First-principles data

compound, functional, remark, activation energy from the adsorbed reactant [eV], TS energy vs. gas-phase reactant [eV]
reaction AlH(N(CH3)2)2* → Al(N(CH3)2)2* + H* on Al-terminated γ-TiAl(110), r²SCAN+rVV10//rev-vdW-DF2, the same calculation in rev-vdW-DF2 missed its lab check; the slab's lower magnetic state isn't used, 0.29, -2.86